Computed values

At the r2SCAN+rVV10 level, the NiAl(110) surface carrying 4.3 adsorbed oxygen atoms per nm², with no adsorbates beforehand (A = 0.92 nm² per surface cell) (remark: from a provisional projection) shows a mean O-Ni ICOHP (added O bonded to 2 Al and 1 Ni) of -2.12 eV, a mean O-Ni bond order ICOBI (added O bonded to 2 Al and 1 Ni) of 0.27, a mean O-Al ICOHP (added O bonded to 2 Al and 1 Ni) of -6.15 eV and a mean O-Al bond order ICOBI (added O bonded to 2 Al and 1 Ni) of 0.60.